Computed values

GGA-PBEsol run on Ba-Al-Sn compound Ba2Al3Sn in Pmm2, No. 25, at the lattice parameters of Ba2Ga3Sn finished: resistivity ρ at 300 K = 151 uOhm cm